Simulation summary

One sulfur atom captured by a single vacancy in Pt (platinum) (Fm-3m, cubic) (S coordinated by 8 Pt) was studied in r2SCAN (remark: run without spin, though r2SCAN would give the crystal moments), where its vibrational energy ħω of S in the fixed host (lowest of three modes) equals 27 meV, its vibrational energy ħω of S in the fixed host (middle of three modes) equals 27 meV and its vibrational energy ħω of S in the fixed host (highest of three modes) equals 35 meV. Within r2SCAN, the bound S–vacancy pair, with the vacancy on the Si site, in WSi2 (tungsten disilicide) (I4/mmm, tetragonal) (S with 5 W and 9 Si neighbors) is found to have a vibrational energy ħω of S in the fixed host (lowest of three modes) of 37 meV, a vibrational energy ħω of S in the fixed host (middle of three modes) of 37 meV and a vibrational energy ħω of S in the fixed host (highest of three modes) of 37 meV.